First-principles data

Calculations on tetragonal NbRu(101) deposited on hexagonal WC(11-20) with r²SCAN+rVV10 yield a W_sep of 5.04 J/m^2, a shortest nearest-neighbour distance across the interface of 2.05 Å and a contact potential across the interface of -0.324 eV. Calculations on rhombohedral NaTmS2(0001) deposited on low-BaSi2O5(100) with r²SCAN+rVV10 yield a W_sep of 0.927 J/m^2, a shortest nearest-neighbour distance across the interface of 2.28 Å and an interface dipole barrier of -0.222 eV. With r²SCAN+rVV10, we obtain for tetragonal Mn2Au(001) deposited on orthorhombic P2O5(100) (remark: this method failed a lab check: work of separation) a W_sep of 0.267 J/m^2. Calculations on tetragonal ZrH2(101) deposited on hexagonal Ru(10-10) with r²SCAN+rVV10 yield a W_sep of 3.83 J/m^2, a shortest nearest-neighbour distance across the interface of 1.77 Å and a contact potential across the interface of -1.08 eV. With r²SCAN+rVV10, we obtain for Pm-3m ScPd3(111) on Fm-3m Au(111) a W_sep of 3.25 J/m^2, a shortest nearest-neighbour distance across the interface of 2.80 Å and a contact potential across the interface of -0.714 eV. Calculations on Pnma NiSi(001) on Fm-3m Ni(110) with r²SCAN+rVV10 yield a W_sep of 4.20 J/m^2, a shortest nearest-neighbour distance across the interface of 2.27 Å and a contact potential across the interface of 0.103 eV. Calculations on cubic LaSe(100) deposited on α-Ta(110) with r²SCAN+rVV10 yield a W_sep of 1.89 J/m^2, a shortest nearest-neighbour distance across the interface of 2.72 Å and a contact potential across the interface of -2.65 eV. With r²SCAN+rVV10, we obtain for I4/m Nb4N5(100) on P63/mmc Tl(10-11) a W_sep of 1.14 J/m^2, a shortest nearest-neighbour distance across the interface of 2.72 Å and a contact potential across the interface of -0.333 eV. With r²SCAN+rVV10, we obtain for rhombohedral RbDyS2(11-20) deposited on trigonal La2O3(0001), fit 4 a W_sep of 0.847 J/m^2, a shortest nearest-neighbour distance across the interface of 2.20 Å and an interface dipole barrier of 0.232 eV. With r²SCAN+rVV10, we obtain for Fm-3m HfO2(110) on P21/c TaON(100) a W_sep of 1.60 J/m^2, a shortest nearest-neighbour distance across the interface of 1.82 Å and an interface dipole barrier of -0.820 eV. With r²SCAN+rVV10, we obtain for Ccce AuSn4(001) on C2/m TaSb2(001) a W_sep of 2.02 J/m^2, a shortest nearest-neighbour distance across the interface of 2.74 Å and a contact potential across the interface of 0.526 eV. Calculations on rhombohedral RbTbSe2(0001) deposited on hexagonal MoTe2(0001), fit 2 with r²SCAN+rVV10 yield a W_sep of 0.268 J/m^2, a shortest nearest-neighbour distance across the interface of 3.62 Å and an interface dipole barrier of -2.67 eV. With r²SCAN+rVV10, we obtain for cubic CdSe(110) deposited on C-type Tm2O3(110) a W_sep of 0.700 J/m^2, a shortest nearest-neighbour distance across the interface of 2.21 Å and an interface dipole barrier of 1.73 eV. Calculations on BL VCl3 with r²SCAN+rVV10 yield a work of separation W_sep of 0.205 J/m^2, an interlayer sliding stiffness of 11.3 GPa/nm and a vertical distance between the layers' facing surface atoms of 3.06 Å. Calculations on cubic LaAlO3(110) deposited on tetragonal CuGaSe2(110) with r²SCAN+rVV10 yield a W_sep of 1.35 J/m^2, a shortest nearest-neighbour distance across the interface of 1.88 Å and an interface dipole barrier of -1.61 eV. With r²SCAN+rVV10, we obtain for R-3m Bi2Te3(0001) on Cmcm La3TaO7(110) a W_sep of 0.427 J/m^2, a shortest nearest-neighbour distance across the interface of 2.01 Å and an interface dipole barrier of 1.47 eV. With r²SCAN+rVV10, we obtain for C2/m Hf2Te(001) on Fddd TiSi2(111) a W_sep of 1.21 J/m^2, a shortest nearest-neighbour distance across the interface of 2.64 Å and a contact potential across the interface of -1.02 eV. With r²SCAN+rVV10, we obtain for zircon TbVO4(100) deposited on hexagonal CdSe(10-10) a W_sep of 0.336 J/m^2, a shortest nearest-neighbour distance across the interface of 2.39 Å and an interface dipole barrier of -0.640 eV. Calculations on tetragonal Nb5Te4(110) deposited on cubic MgAu(100) with r²SCAN+rVV10 yield a W_sep of 1.11 J/m^2, a shortest nearest-neighbour distance across the interface of 2.72 Å and a contact potential across the interface of -0.730 eV. Calculations on cubic ZnTe(110) deposited on orthorhombic Ca2Si(011) with r²SCAN+rVV10 yield a W_sep of 1.26 J/m^2, a shortest nearest-neighbour distance across the interface of 2.28 Å and an interface dipole barrier of 2.20 eV. With r²SCAN+rVV10, we obtain for orthorhombic ZnSiN2(010) deposited on cubic Si(110) a W_sep of 2.55 J/m^2, a shortest nearest-neighbour distance across the interface of 1.78 Å and an interface dipole barrier of -0.516 eV. Calculations on body-centered cubic Na(110) deposited on rhombohedral Zr3O(0001) with r²SCAN+rVV10 yield a W_sep of 1.35 J/m^2, a shortest nearest-neighbour distance across the interface of 3.38 Å and a contact potential across the interface of -1.38 eV. Calculations on tetragonal Pt3Ge(112) deposited on cubic VFeSb(110) with r²SCAN+rVV10 (remark: this method failed a lab check: work of separation) yield a W_sep of 3.27 J/m^2. Calculations on monoclinic Ir4Si5(001) deposited on α-Ta(110) with r²SCAN+rVV10 yield a W_sep of 4.40 J/m^2, a shortest nearest-neighbour distance across the interface of 2.48 Å and a contact potential across the interface of 0.0876 eV. Calculations on face-centered cubic Ag(110) deposited on pyrochlore Gd2Ti2O7(110) with r²SCAN+rVV10 (remark: this method failed a lab check: work of separation) yield a W_sep of 0.624 J/m^2. Calculations on Pm-3m ScRh3(100) on P63/mmc NiSb(10-10), fit 4 with r²SCAN+rVV10 yield a W_sep of 3.04 J/m^2, a shortest nearest-neighbour distance across the interface of 2.46 Å and a contact potential across the interface of 0.161 eV. With r²SCAN+rVV10, we obtain for palmierite-type Ba3P2O8(0001) deposited on rhombohedral Bi2Te2S(0001) a W_sep of 0.242 J/m^2, a shortest nearest-neighbour distance across the interface of 3.54 Å and an interface dipole barrier of -0.266 eV. Calculations on tetragonal GeO2(100) deposited on trigonal Tm2O2S(01-11) with r²SCAN+rVV10 yield a W_sep of 0.798 J/m^2, a shortest nearest-neighbour distance across the interface of 1.80 Å and an interface dipole barrier of 0.956 eV. With r²SCAN+rVV10, we obtain for P6/mmm TaB2(10-12) on F-43m BP(110) (remark: this method failed a lab check: work of separation) a W_sep of 2.51 J/m^2. Calculations on rhombohedral PdCoO2(01-15) deposited on tetragonal BaTiO3(100), fit 2 with r²SCAN+rVV10 (remark: this method failed a lab check: work of separation) yield a W_sep of 1.64 J/m^2. Calculations on α-Ta(100) deposited on cubic TaN(100), fit 2 with r²SCAN+rVV10 yield a W_sep of 3.71 J/m^2, a shortest nearest-neighbour distance across the interface of 2.13 Å and a contact potential across the interface of 0.935 eV. With r²SCAN+rVV10, we obtain for rhombohedral RbDyS2(10-14) deposited on hexagonal WSe2(0001) a W_sep of 0.328 J/m^2, a shortest nearest-neighbour distance across the interface of 3.49 Å and an interface dipole barrier of -0.299 eV.